We ran r²SCAN on the (11-20) surface of La3P2S (space group P-3m1) (8.4 Å film) and found that its average nearest-neighbour interatomic distance is 2.862 Å, its film thickness measured between the outermost atomic centers is 6.301 Å and its shortest interatomic distance d_min is 2.822 Å.
We ran r²SCAN on the (11-20) surface of Ti3TaGa2C2 (space group P3m1) (6.1 Å film) and found that its average nearest-neighbour interatomic distance is 2.195 Å, its film thickness measured between the outermost atomic centers is 4.664 Å and its shortest interatomic distance d_min is 1.995 Å.
We ran PBEsol on a (001) thin film of Ca₃InGa (t_film ≈ 8 Å, surface ∥ parent {110}_tet, Li replacing the outermost Ca) and found that its average nearest-neighbour interatomic distance is 2.873 Å, its z_max − z_min of the atomic positions is 5.410 Å and its substituent–host nearest-neighbor distance in the film is 2.653 Å.
When the (110) surface of W3Mo4 (space group C2/m) (12.9 Å film) is calculated with r²SCAN, the average nearest-neighbour interatomic distance is 2.645 Å, the film thickness measured between the outermost atomic centers is 12.03 Å and the shortest interatomic distance d_min is 2.541 Å.
When the (010) facet of ScAgF₄ (space group No. 14) (12.9 Å thick) is calculated with r²SCAN, the average nearest-neighbour interatomic distance is 2.033 Å, the film thickness measured between the outermost atomic centers is 12.09 Å and the shortest interatomic distance d_min is 1.912 Å.
We ran r²SCAN on the (100) facet of Pd₈As₂P (space group No. 12) (20.2 Å thick) and found that its average nearest-neighbour interatomic distance is 2.428 Å, its film thickness measured between the outermost atomic centers is 19.14 Å and its shortest interatomic distance d_min is 2.243 Å.
When the (10-11) surface of Cu6Zn (space group R-3) (8.5 Å film) is calculated with r²SCAN, the average nearest-neighbour interatomic distance is 2.452 Å, the film thickness measured between the outermost atomic centers is 7.576 Å and the shortest interatomic distance d_min is 2.396 Å.
When the (110) facet of Ag₂BiSbSe₄ (space group No. 74) (11.4 Å thick) is calculated with HSE06, the average nearest-neighbour interatomic distance is 2.660 Å, the film thickness measured between the outermost atomic centers is 10.24 Å and the shortest interatomic distance d_min is 2.594 Å.
When the (11-20) facet of YAuSi (space group No. 187) (4.3 Å thick) is calculated with r²SCAN, the average nearest-neighbour interatomic distance is 2.643 Å, the film thickness measured between the outermost atomic centers is 2.280 Å and the shortest interatomic distance d_min is 2.478 Å.
We ran r²SCAN on the (110) facet of TaPd₂Zn (space group No. 123) (4.0 Å thick) and found that its average nearest-neighbour interatomic distance is 2.673 Å, its film thickness measured between the outermost atomic centers is 2.047 Å and its shortest interatomic distance d_min is 2.661 Å.
When the (010) surface of Nb2C (space group Pnma) (4.6 Å film) is calculated with r²SCAN, the average nearest-neighbour interatomic distance is 2.099 Å, the film thickness measured between the outermost atomic centers is 3.060 Å and the shortest interatomic distance d_min is 2.053 Å.
When the (100) surface of HfZr2Ga2 (space group P4/mbm) (3.6 Å film) is calculated with r²SCAN, the average nearest-neighbour interatomic distance is 2.774 Å, the film thickness measured between the outermost atomic centers is 2.109 Å and the shortest interatomic distance d_min is 2.660 Å.
When the (11-20) facet of AlGeO₃ (space group No. 162) (4.8 Å thick) is calculated with r²SCAN, the average nearest-neighbour interatomic distance is 1.732 Å, the film thickness measured between the outermost atomic centers is 4.269 Å and the shortest interatomic distance d_min is 1.703 Å.
When the (100) facet of ordered InAs₀.₂Sb₀.₈ (space group No. 82) (20.3 Å thick) is calculated with r²SCAN, the average nearest-neighbour interatomic distance is 2.771 Å, the film thickness measured between the outermost atomic centers is 19.25 Å and the shortest interatomic distance d_min is 2.653 Å.
When the (010) facet of Rb₂In₂As₂O (space group No. 12) (4.3 Å thick) is calculated with HSE06, the average nearest-neighbour interatomic distance is 2.434 Å, the film thickness measured between the outermost atomic centers is 3.932 Å and the shortest interatomic distance d_min is 2.058 Å.
When the (100) facet of RbMgAgTe₂ (space group No. 119) (13.4 Å thick) is calculated with HSE06, the average nearest-neighbour interatomic distance is 2.981 Å and the shortest interatomic distance d_min is 2.720 Å.
When the (100) surface of LaCoN3 (space group P-1) (4.0 Å film) is calculated with HSE06, the average nearest-neighbour interatomic distance is 1.630 Å, the film thickness measured between the outermost atomic centers is 2.657 Å and the shortest interatomic distance d_min is 1.181 Å.
We ran r²SCAN on the (100) facet of MnFe₂Co₃ (space group No. 65) (8.3 Å thick) and found that its average nearest-neighbour interatomic distance is 2.392 Å, its film thickness measured between the outermost atomic centers is 7.800 Å and its shortest interatomic distance d_min is 2.335 Å.
When the (101) facet of RhSn₂ (space group No. 140) (10.6 Å thick) is calculated with r²SCAN, the average nearest-neighbour interatomic distance is 2.708 Å, the film thickness measured between the outermost atomic centers is 9.191 Å and the shortest interatomic distance d_min is 2.634 Å.
When the (100) facet of B19 MoRh (8.8 Å thick) is calculated with PBEsol, the average nearest-neighbour interatomic distance is 2.573 Å, the film thickness measured between the outermost atomic centers is 6.528 Å and the shortest interatomic distance d_min is 2.548 Å.
We ran PBEsol on a (110) thin film of PtNiAl₂ (thickness of about 8 Å, with substitution of the outermost Al by Ga) and found that its average nearest-neighbour interatomic distance is 2.498 Å, its z_max − z_min of the atomic positions is 6.599 Å and its substituent–host nearest-neighbor distance in the film is 2.570 Å.
We ran r²SCAN on the (11-20) surface of MgPtO3 (space group R3c) (10.3 Å film) and found that its average nearest-neighbour interatomic distance is 1.989 Å, its film thickness measured between the outermost atomic centers is 9.770 Å and its shortest interatomic distance d_min is 1.876 Å.
When the (100) surface of Cs2GeI4 (space group I4/mmm) (14.5 Å film) is calculated with HSE06, the average nearest-neighbour interatomic distance is 3.226 Å, the film thickness measured between the outermost atomic centers is 12.27 Å and the shortest interatomic distance d_min is 2.786 Å.
We ran HSE06 on the (100) facet of β-TaNO (space group No. 14) (9.8 Å thick) and found that its average nearest-neighbour interatomic distance is 1.976 Å, its film thickness measured between the outermost atomic centers is 9.076 Å and its shortest interatomic distance d_min is 1.897 Å.
When a (101) thin film of NbRh (thickness of about 11 Å, with substitution of the outermost Nb by Ta) is calculated with PBEsol, the average nearest-neighbour interatomic distance is 2.645 Å, the z_max − z_min of the atomic positions is 9.218 Å and the substituent–host nearest-neighbor distance in the film is 2.620 Å.
We ran r²SCAN on the (001) facet of Sc₂NiAl₄Si₂ (space group No. 139) (9.3 Å thick) and found that its average nearest-neighbour interatomic distance is 2.566 Å, its film thickness measured between the outermost atomic centers is 6.675 Å and its shortest interatomic distance d_min is 2.392 Å.
We ran r²SCAN on the (100) facet of Sc₂Pd₂Ga (space group No. 71) (8.5 Å thick) and found that its average nearest-neighbour interatomic distance is 2.619 Å, its film thickness measured between the outermost atomic centers is 6.622 Å and its shortest interatomic distance d_min is 2.528 Å.
We ran r2SCAN+rVV10 on a two-dimensional (2D) nanosheet of Sn₃CuO₄ (space group No. 38) (1L) and found that its average nearest-neighbour interatomic distance is 2.046 Å, its z_max − z_min of the atomic positions is 2.418 Å, its cell length a is 3.890 Å and its lattice parameter b is 7.258 Å.
When the (100) facet of In₅Al (space group No. 65) (10.1 Å thick) is calculated with r²SCAN, the average nearest-neighbour interatomic distance is 3.083 Å, the film thickness measured between the outermost atomic centers is 7.645 Å and the shortest interatomic distance d_min is 3.015 Å.
We ran r²SCAN on the (110) surface of TiV2Mo (space group Fm-3m) (4.3 Å film) and found that its average nearest-neighbour interatomic distance is 2.463 Å, its film thickness measured between the outermost atomic centers is 2.635 Å and its shortest interatomic distance d_min is 2.432 Å.
When the (100) surface of TaZn8 (space group I4/mmm) (4.1 Å film) is calculated with r²SCAN, the average nearest-neighbour interatomic distance is 2.639 Å, the film thickness measured between the outermost atomic centers is 2.745 Å and the shortest interatomic distance d_min is 2.609 Å.
We ran HSE06 on the (100) facet of GaAs (gallium(III) arsenide) (space group No. 136) (13.8 Å thick) and found that its average nearest-neighbour interatomic distance is 2.430 Å, its film thickness measured between the outermost atomic centers is 11.81 Å and its shortest interatomic distance d_min is 2.377 Å.